First-principles data

Q: What does r2SCAN+rVV10//rev-vdW-DF2 give for C2H6 on Ni-terminated δ-Ni2Si(100), axes b < a < c (remark: the same calculation in rev-vdW-DF2 missed its lab check)?
A: The adsorption energy (negative if bound) is -0.48 eV and the formation energy (against CH4(g) and H2(g)) is 0.32 eV.

Q: What does r2SCAN+rVV10 give for bis(2,4-dimethylpentadienyl)ruthenium adsorbed on a full inhibitor layer of butanethiol (bound by BuSH → C4H9S* + ½ H2; 5.7 per nm²), less one molecule per cell, on bare Ru(0001) (1.57 nm² cell)?
A: The shortest distance from the molecule's H to an inhibitor's H is 2.09 Å, the height of the precursor's Ru above the undisturbed layer's top heavy atom is 2.2 Å and the net Bader charge of the adsorbed molecule is 0.01 e.

Q: What does HSE06 on r2SCAN+rVV10 geometries give for Lu/Nb-codoped HfO2 in the antipolar Pbca phase, 12.5 cation% Lu and 12.5 cation% Nb (unstressed, disorder represented by a single Hf24Lu4Nb4O64 quasirandom cell) (remark: not checked against measurements)?
A: The highest filled level relative to the polar Pca21 phase's (aligned at the anions) is -0.07 eV and the lowest empty level relative to the polar Pca21 phase's (aligned at the anions) is -0.14 eV.

Q: What does HSE give for Mg on Si's site next to O on N's site in β-Si3N4 (space group P63/m) (in its lowest form at each charge) (remark: the supercell may bias an open shell's anisotropy; not checked against measurements)?
A: The lowest principal value of the elastic dipole (positive if it expands the crystal) (charge +1, Fermi level at the valence band top) is 10.4 eV, the middle principal value of the elastic dipole (positive if it expands the crystal) (charge +1, Fermi level at the valence band top) is 11.5 eV and the highest principal value of the elastic dipole (positive if it expands the crystal) (charge +1, Fermi level at the valence band top) is 18.6 eV.

Q: What does binary-encounter-Bethe (BEB) theory on Hartree-Fock orbitals with an ωB97M-V threshold give for gaseous Al(iPr)3 (name: triisopropylaluminium) (remark: not checked against measurements)?
A: The total electron-impact ionization cross section at 10 eV is 0.629 Å², the total electron-impact ionization cross section at 12 eV is 1.43 Å², the total electron-impact ionization cross section at 15 eV is 3.88 Å², the total electron-impact ionization cross section at 20 eV is 10.2 Å², the total electron-impact ionization cross section at 30 eV is 19.4 Å² and the total electron-impact ionization cross section at 50 eV is 26.8 Å².

Task: estimate the HSE06 on r2SCAN geometries result for a Ga atom (neighbours O at 1.84, 1.90, 1.91 and 2.18 Å; nearest metal Ga at 2.69 Å; 1.83 Å from the defect) with the most spin in its sphere at an O vacancy (charge +1; the missing O was bonded to 3 Ga; nearest metals Ga at 1.2 Å, Ga at 1.8 Å, Ga at 3.3 Å, Ga at 3.6 Å and Ga at 3.6 Å) in amorphous In-Ga oxide (In:Ga = 1:5) (remark: a learned potential made the glass; this form is never the stable one in HSE06).
Answer: net s spin on the atom (in its PAW sphere) 0.087 electrons, net p spin on the atom (in its PAW sphere) 0.070 electrons and net d spin on the atom (in its PAW sphere) 0.011 electrons

Task: estimate the RPBE//rev-vdW-DF2 result for the reaction CH3I* → CH3* + I* on Ni/Si-terminated NiSi(111) (remark: not checked against measurements).
Answer: reaction energy (each species adsorbed separately) -2.12 eV

Q: What does r2SCAN+rVV10 give for Ta(NMe2)5 adsorbed on Ge(100)-(2×1), with one Cl on each dimer atom (0.78 intact molecules per nm²) (remark: the gap nearly closes, so it's sensitive to the cell and method)?
A: The net Bader charge on the adsorbate is 0.16 e and the vacuum level shift on adsorption is -0.75 eV.

Task: estimate the HSE result for oxygen-vacancy–hydrogen complex near the interface of an amorphous HfO2 film on amorphous SiO2 (d_int = 0.3 Å (in a-HfO2, from interface #1)) (remark: one site in one model; the passivant doesn't stay bonded at the defect; this method missed its lab check).
Answer: isotropic Hf-177 hyperfine coupling of the atom with the most spin (charge state +2) 76.5 MHz

Task: estimate the optB88-vdW//rev-vdW-DF2 result for MoOI adsorbed on the (110) facet of tetragonal-phase MoSi2 terminated by molybdenum and silicon (remark: the same calculation in rev-vdW-DF2 missed its lab check on binding energies).
Answer: harmonic free energy of adsorption at 10 Pa (200 °C) -4.06 eV, harmonic free energy of adsorption at 10 Pa (300 °C) -3.75 eV and harmonic free energy of adsorption at 10 Pa (400 °C) -3.46 eV

Task: estimate the rev-vdW-DF2 result for SiHOC(CH3)(CHC(CH3)(O))(a) → acac(a) + SiH(a) on CoSi (100) with Co/Si termination (acac: acetylacetonate) (remark: the barrier may be too low, as DFT didn't follow the whole path).
Answer: O-Si distance in the transition state (breaking bond) 2.73 Å, magnitude of the transition state's imaginary frequency (rigid slab) 57 cm-1, net Bader charge on the adsorbate in the transition state -0.86 e and zero-point correction to the forward barrier 0.00 eV

Q: What does ωB97M-V//r2SCAN+rVV10 give for the etch step (*O)2Si(OH)2 + HF(g) → (*O)SiF(OH)2 + *OH (HF breaking the Si-O back bond) on α-quartz SiO2(0001) with 9.7 geminal OH groups per nm² (simulation cell with a 1.44 nm² cross-section parallel to the surface) (remark: not checked against measurements)?
A: The adsorption energy before reaction (negative if bound) is -0.46 eV, the reaction energy (from the separated reactants to the product) is 0.07 eV and the reaction energy (from the separated reactants to the product, at the best site found) is -0.21 eV.